baddeleyite-type hafnium oxide, Lu_Hf-S_O, charge -1, on the O site with 3 Hf at 2.04 to 2.14 Å, atom: Lu with 6 O at 2.14 to 2.33 Å and 1 S at 2.63 Å, part of the defect by HSE06 ΔSCF on r2SCAN geometries (remark: such values missed their lab check, which had only other elements) => Lu 4d BE shift referenced to the lutetium-on-hafnium defect with charge -1 0.14 eV